DFT results

MgZn7Te8 (Pm) by SevenNet-l3i5 (machine-learned potential) (remark: without LO-TO splitting) => highest optical phonon frequency at Γ 254 cm^-1
Na5AuO2S (P4/mmm), -1.6% biaxial strain in the (001) plane by DFT-PBE => lattice parameter a 4.518 Å, lattice constant c 8.624 Å, density 3.546 g/cm³, mean nearest-neighbor separation 2.276 Å, shortest S–X distance (X in the first shell) 3.016 Å, longest center-to-vertex distance in the S coordination polyhedron 3.195 Å